Computed values

HSE predicts that a (100)-oriented Ag3Cu surface (P4/nmm) (thickness t = 7.1 Å) (remark: doubtful) has a work function of 4.05 eV.

PET-OMat-S (machine-learned potential) predicts that an Au-for-Pd substitution in Ga4Pd3Pt (R3) (substitution level 1/12) has a substitution energy of 0.98 eV.

LDA (VWN) predicts that a sheet of AtBrMg (C2/m) (1 monolayer) has a calculated band gap of 2.86 eV.

r2SCAN+rVV10 gives a Ni-for-Cu substitution in AuCu3 (P63/mmc) (substitution level 1/18) (remark: doubtful: it includes the strain energy of another functional's geometry) a substitution energy of 0.17 eV.

r²SCAN predicts that the (10-10) surface of Nb2IrAl3 (P63/mmc) (13.4 Å film) has a mean distance to the nearest neighbour of 2.610 Å, a distance between the film's outermost nuclei of 12.11 Å and a shortest distance between two atoms of 2.463 Å.

r2SCAN+rVV10 gives a (101)-oriented Co4CuTi5 surface (P4/mmm) (thickness t = 11.5 Å) (remark: doubtful) a magnetic moment of 0.43 μB per atom.

DFT-LDA predicts that rock-salt InSe (Fm-3m) has a density of states within about 0.4 eV of the Fermi level of 0.448 states/eV per atom.

WC predicts that CdCl4Na2 (Cmmm) has a calculated band gap of 3.93 eV.

r²SCAN gives NNbO (C2/m) (remark: doubtful) a hole mass (harmonic mean over directions) of 1.981 m_e.

HSE gives S substituting for N (site 1 of 2) in In4N2PAs (P1) (1 in 8) a density of states within about 0.4 eV of the Fermi level of 0.065 states/eV per atom.

GGA-PBEsol gives a (110)-oriented AuPt2 surface (I4/mmm) (thickness t = 9.9 Å) a work function of 5.69 eV.

SOGGA predicts that ZrGeO4 (I41/a) has a calculated widest gap near the Fermi level of 3.943 eV and a calculated gap between filled and empty levels of 3.943 eV.

optB88-vdW gives a sheet of Cl2Lu2Sn (P-3m1) (2L) a cleavage energy of 0.35 J/m².

GGA-PBEsol predicts that a Pb-for-Ta substitution in TaTiW6 (P4/mmm) (substitution level 1/4) has a density of states within about 0.4 eV of the Fermi level of 0.612 states/eV per atom.

r²SCAN predicts that the (001) surface of VMo (Fd-3m) (10.6 Å film) has a mean distance to the nearest neighbour of 2.610 Å, a distance between the film's outermost nuclei of 9.126 Å and a shortest distance between two atoms of 2.566 Å.

GGA-PBEsol gives O6PbSnSr2 (P21/c) a lowest optical phonon at the zone centre (negative if imaginary) of 77.12 cm⁻¹.